| Formula | Space group | System | Functional | Remark | Result |
|---|---|---|---|---|---|
| pair of neutral Li and I atoms in vacuum | - | lowest-energy state found, zero impact parameter, as a function of c.m. collision energy | scalar-relativistic ωB97M-V | not checked against measurements | internuclear separation at closest approach for E = 1 eV 1.629 Å; internuclear separation at closest approach for E = 3 eV 1.540 Å; internuclear separation at closest approach for E = 10 eV 1.344 Å; internuclear separation at closest approach for E = 30 eV 1.069 Å; internuclear separation at closest approach for E = 100 eV 0.773 Å; internuclear separation at closest approach for E = 300 eV 0.547 Å |
| hcp Ru | P63/mmc | Zr on Ru's site | r2SCAN | the same calculation in PBEsol missed its lab check | relaxation volume ΔV_rel 6.9 Å3; dE_f/dε for biaxial strain in the (001) plane, tension positive -168 meV/%; slope of defect formation energy vs. axial tensile strain, uniaxial stress in the [100] direction -62 meV/% |
| silicon | - | Au at an interstitial site, overall spin moment 0 μB when the defect charge is +1, 1 μB when it is 0 | HSE06 | one charge is never the lowest (negative U); one vibration describes it poorly; from an extrapolated curve; such values missed their lab check | Huang–Rhys factor S for relaxation in charge state 0 from the geometry of charge state +1 23 |
| zinc-blende boron phosphide | F-43m, #216 | substitutional Ta impurity at the B site, Ta relaxes away from the ideal site, net defect charge +2, phonon scattering by carriers not included | r2SCAN + T-matrix and Boltzmann transport | this method missed its lab check on dopants that give free carriers | κL at 300 K with 1 × 10¹⁷ defects/cm³ 462 W/m-K; lattice thermal conductivity κL (300 K, 1e18 defects/cm³) 411 W/m-K; lattice thermal conductivity κl (300 K, 1e19 defects/cm³) 270 W/m-K; lattice thermal conductivity at 300 K for a defect concentration of 1 × 10²⁰ cm⁻³ 97.2 W/m-K |
| low-density non-crystalline InGaZnO₄ (mass density 5.53 g/cm³) | - | O atom (bonded to 2 In and 1 Ga at 1.91 to 2.13 Å), undefected host, quenched structure no. 6 | r2SCAN with semicore states | such values missed their lab check; a learned potential made the glass | ¹⁷O C_Q 4.76 MHz |
| (001)-oriented SrRuO₃/P4mm-PbTiO₃/SrRuO₃ heterostructure with RuO₂-terminated electrodes under short-circuit boundary conditions | - | 17 cation planes thick, ending in PbO, cubic perovskite SrRuO3 strained to fit the film, abrupt single-domain model, with Sr in place of all the outermost cations at its top interface, at the top electrode | PBEsol on r2SCAN+rVV10 geometries | the same calculation in r2SCAN+rVV10 missed its lab check; carriers spilled into the film in r2SCAN+rVV10, so barriers and fields reflect a pinned band edge, not the interface; sensitive to spin; a band edge is near the Fermi level in r2SCAN+rVV10, so carriers may spill into the film; includes any change in the interface's bonding | electron barrier with polarization pointing away from the electrode minus that with it pointing toward the electrode 1.62 eV |
| the aqueous conversion of [Ga(C2H3O2)(OH)(H2O)4]⁺ (octahedral, singlet, ligand bound by 1 carboxyl O) to [Ga(C2H3O2)(OH)(H2O)3]⁺ (octahedral, singlet, ligand bound by 2 carboxyl O) | - | balanced by liquid water; ligand, in any protonation state: acetate | ωB97M-V/SMD//B3LYP-D4 with 12 explicit outer waters and a learned potential's vibrations | not checked against measurements; unsure by about 10 kJ/mol | standard free energy change ΔG° at 25 °C 31.0 kJ mol⁻¹ |
| amorphous Al2O3 with 7.2 OH per nm² | - | reaction [C6H5N]H* + AlMe2(OiPr) → [C6H5N]AlMe(OiPr)* + CH4 (AlMe2(OiPr) = isopropoxodimethylaluminium) at a full inhibitor layer of aniline (bound by aniline + OH* → C6H6N* + H2O; 4.5 per nm²), less one molecule per cell,, 1.11 nm² cell | rev-vdW-DF2//r2SCAN+rVV10 | not checked against measurements; one patch of a glass that a learned potential made; the slab has a lower form | ΔETS (vs. separated reactants) 0.12 eV; transition-state energy relative to the adsorbed state 0.94 eV; reaction energy before product desorption, relative to the separated reactants -1.11 eV; reaction energy from the separated reactants to the separated products -1.18 eV |
| freestanding GaN thin film with (110) surfaces and 3 cation layers derived from the Fm-3m rocksalt structure | - | bare surfaces | r2SCAN+rVV10 | this method missed its lab check | interlayer relaxation between cation layers 1 and 2 relative to the bulk (numbered from the surface, averaged over both faces) -3.0 % |
| tetragonal copper dialuminide (211) surface | I4/mcm, #140 | outer planes as cut: Cu/Cu/Al/Al at depths of 0.0/1.2/1.4/1.7 Å, axes: 6.0 × 6.0 × 4.9 Å | rev-vdW-DF2 | not checked against measurements | electron work function 4.29 eV |
| H interstitial near the Si₂N₂O–Si(001) interface | - | z = 4.5 Å into a-Si₂N₂O (z = 0 at interface 2), nearest bonded atoms 1 N at q = +1 and 2 Si at q = -1 | HISS | one site in one model; one charge is only metastable; its depth differs with its charge; the same calculation in HSE06 missed its lab check | +1/0 CTL with respect to the VBM of Si 4.29 eV; +1/-1 CTL with respect to the VBM of Si 2.20 eV |
| CF₃C(O)CC(CF₃)O(ads) → CC(CF₃)O(ads) + CF₃CO(ads) on Ir(111) | - | - | r2SCAN+rVV10//rev-vdW-DF2 | not checked against measurements | reaction energy relative to isolated adsorbed species, without coadsorbate interactions -0.28 eV |
| gas-phase reaction Fe(dmap)3 → Fe(dmap)2 + dmap | - | dmap: 1-dimethylamino-2-propoxo | a collision-limit estimate on ωB97M-V//PBE0-D3(BJ) | not checked against measurements; a ground state's spin is unsure | upper-bound log10 k(p→∞) at 200 °C, with k in s⁻¹ -6.9; upper-bound log10 k(p→∞) at 300 °C, with k in s⁻¹ -1.9; upper-bound log10 k(p→∞) at 400 °C, with k in s⁻¹ 1.5 |
| unsupported 8-cation-layer HfO₂ (110) slab cleaved from the cubic Fm-3m phase | - | after adsorption of 3 H₂O per 36 Å² on each of the two surfaces | r2SCAN+rVV10 | not checked against measurements; the film left that phase as it relaxed, and what it became depends on the search; some molecules are loosely bound and turn easily; sensitive to the arrangement of H | mean d(cation–OH) for OH bonded to 3 cations on the face with higher E_vac 2.25 Å; atoms-in-molecules (AIM) charge averaged over OH species bonded to 3 cations on the face with the higher-lying vacuum level -0.69 e; mean Bader charge of H2O bound to no cations (at the face with the higher vacuum level) 0.01 e |
| amorphous Ga-Zn oxide (Ga:Zn = 5:1) | - | Ga atom (with a share of the trapped electrons; neighbours O at 1.81, 1.84, 1.85 and 1.85 Å; nearest metal Ga at 2.80 Å; 2.34 Å from the defect) at an O vacancy (charge 0; the missing O was bonded to 2 Ga and 2 Zn; nearest metals Zn at 1.6 Å, Ga at 1.6 Å, Zn at 2.2 Å, Ga at 2.3 Å and Ga at 3.2 Å) | LAK on r2SCAN geometries | such values missed their lab check; a learned potential made the glass | C_Q (e²qQ/h) of ⁷¹Ga 28.1 MHz; electric-field-gradient (EFG) asymmetry η 0.46 |
| silicon nitride wet-etch step in which aqueous HF with acetic acid breaks the Si-N bond of the model cluster Si(NHSiH₃)₃-NH₂ | - | 3 more waters included explicitly, 1 mol dm⁻³ etchant with its components already associated, proceeds associatively | ωB97M-V/SMD//B3LYP-D4 | this method missed its lab check; the change with temperature is unreliable; ωB97M-V's Si-N barriers are far below those from measured etch rates | largest free energy barrier at 80 °C measured from the reactants or any preceding minimum 21.9 kJ mol⁻¹; lg(k/s⁻¹) per bond from Eyring theory at 80 °C and c(preassociated etchant) = 1 mol/L 9.6 |
| Mg2Ir5ZnB2 | P4/mbm | r2SCAN structure | PBEsol | - | mean Fermi velocity vF 6.83 ×10⁵ m/s |
| the gas-phase dissociative ionization e⁻ + SiF(OMe)3 → SiF(OMe)2 + OCH3⁺ (rearranged) + 2 e⁻ | - | - | B2GP-PLYP-D3(BJ)//ωB97X-D3(BJ) | not checked against measurements | reaction threshold energy from thermochemistry at 0 K 12.49 eV |
| single Cl-for-O substitution in an amorphous oxide with cation composition In:Ga:Zn = 1:3:2 | - | fourfold-coordinated O site, originally 1.85 Å from Ga, 2.06 and 2.12 Å from two In, 2.47 Å from Zn, Fermi level at the bottom of the conduction band, ½Cl₂ and ½O₂ as references | HSE06 (relaxed in HSE06) | a learned potential made the glass; not checked against measurements; one site in one model; includes a lasting rearrangement of the glass | formation energy of the defect in the -1 charge state 2.48 eV |
| (Ca, Zr) co-doped layered hexagonal AlN with 12.5% Ca and 12.5% Zr on the cation sites, layers held flat | - | fully relaxed Al₃₆Ca₆Zr₆N₄₈ supercell, one special quasi-random structure | r2SCAN+rVV10 | - | volume per cation site 22.23 Å3; c-to-a ratio 1.274 |
| layered hexagonal (held flat) GaN with Y on 16.7% of the cation sites | - | clamped to the wurtzite phase's (0001) plane at -1% biaxial strain, one quasi-random Ga40Y8N48 cell | PBEsol | not checked against measurements | lattice parameter a 3.254 Å; cell length c 5.299 Å |
| the reaction TiI4* + SiH3* → TiI3* + SiH3I* on Si-terminated C54-TiSi2(111) | - | - | harmonic transition-state theory on RPBE//rev-vdW-DF2 | - | log10 of the forward reaction rate per site in s⁻¹ at unit coverages and 200 °C 5.7; log10 of the forward reaction rate per site in s⁻¹ at unit coverages and 300 °C 6.8; log10 of the forward reaction rate per site in s⁻¹ at unit coverages and 400 °C 7.5 |
| surface reaction Ta(HBr)(NH)Br* → Ta(NH)Br* + HBr* on the N termination of ε-phase TaN(10-11) | - | - | harmonic transition-state theory on RPBE//rev-vdW-DF2 | the saddle is mainly another motion than the bond's breaking; further bonds break past the saddle | lg(k_fwd/s⁻¹) at 200 °C 6.3; lg(k_fwd/s⁻¹) at 300 °C 7.4; lg(k_fwd/s⁻¹) at 400 °C 8.1; log10 of the reverse reaction rate per site in s⁻¹ at unit coverages and 300 °C 3.3 |
| reaction Co(tmeda)* → Co(CH3N(CH2)CH2CH2N(CH3)CH3)* + H* on Al/Co-terminated CoAl(110) | - | tmeda: tetramethylethylenediamine | rev-vdW-DF2 | the program warned about an electronic state | d(C–H) at the transition state for the bond being cleaved 1.49 Å; ν‡ (magnitude of the imaginary frequency, fixed slab) 996 1/cm; net charge on the adsorbate at the saddle point (Bader partitioning) -0.22 e; zero-point energy contribution to the forward activation barrier -0.18 eV |
| Si on C's site near the interface of SiO2 on 4H-SiC(1-100) | - | 0.2 Å into the amorphous SiO2 from interface 1, at a site bonded to 1 O + 3 Si | HISS | one site in one model; includes a wider rearrangement of the stack; the same calculation in HSE06 missed its lab check | +2/+1 CTL referenced to the 4H-SiC VBM 0.05 eV |
| bare Cu(111) | - | Cl atom (bonded to 3 Cu of the surface) of reacted SiMe2Cl2 (split into C2H6ClSi (on Cu) and Cl (on Cu)), coverage 1.14 per nm² | r2SCAN ΔSCF on r2SCAN+rVV10 geometries | not checked against measurements; other products may be lower | core-level Cl 2p3/2 binding-energy shift (relative to Cl bonded to Si in gaseous SiMe2Cl2, after adding the adsorbate-free surface's work function) -2.61 eV; initial-state part of the Cl 2p3/2 shift (relative to Cl bonded to Si in gaseous SiMe2Cl2, after adding the adsorbate-free surface's work function) 0.65 eV; final-state (screening) part of the Cl 2p3/2 shift (relative to Cl bonded to Si in gaseous SiMe2Cl2, after adding the adsorbate-free surface's work function) -3.26 eV |
| Si–H bond cleavage in Si(OH)F₂-H by OH⁻ in aqueous solution | - | 3 additional explicit water molecules, 1 M etchant, associative mechanism | r2SCAN-D4/SMD//B3LYP-D4 | this method missed its lab check | largest free energy barrier at 25 °C measured from the reactants or any preceding minimum 58.5 kJ mol⁻¹; log10 of the pseudo-first-order Eyring rate constant per bond in s⁻¹ at 25 °C and 1 mol/L etchant 2.5 |
| In₂O₃ (amorphous) | - | O atom (bonded to 3 In; 2.10 Å from the defect) at an O vacancy (charge +2; the missing O was bonded to 3 In; nearest metals In at 2.2 Å, In at 2.4 Å, In at 2.6 Å, In at 3.2 Å and In at 3.6 Å) | r2SCAN | not checked against measurements; a learned potential made the glass; without the cell's charged background, about 0.2 eV higher per unit of positive charge; with the core hole its sign may differ | initial-state ΔBE(O 1s) vs. the O mean in the defect-free film 0.14 eV; O 1s BE shift (initial state only, same atom, defective minus pristine) 0.38 eV |
| MoSi2 | I4/mmm | randomly placed Si atoms on Mo sites, 12.2 per 100 lattice sites, or 37% of the Mo sites | PBEsol | the lattice partly rebuilt itself on relaxing | root mean square deviation (RMSD) of atomic positions from the lattice sites 0.36 Å; largest principal strain against the perfect crystal at equal volume (in any cell, uncertain by up to 2 points) 2.5 % |
| Cl substituting for Mo at the coincidence interface of tetragonal MoSi2(110) with bcc Ta(110) | - | solute coverage 1 atom per 1.06 nm², 3:7 coincidence cell, 24.7° rotation, Ta strained 1.4% and -3.1% | PBEsol | not checked against measurements; an idealized interface, with no sites tried inside the Ta; a lower, rearranged form isn't counted | E_seg at the most stable segregation site, relative to a substitutional site in bulk MoSi₂ (negative if bound) -2.80 eV |
| cubic molybdenum | Im-3m, #229 | C at an interstitial site | LAK + defect scattering theory | - | residual resistivity per atomic percent in the dilute limit 6.10 μΩ cm per at.% |
| orthorhombic dimolybdenum carbide | Pbcn, #60 | substitutional Co impurity at the C site | r2SCAN | not checked against measurements | solution energy of Co relative to bulk Co and diamond 4.05 eV |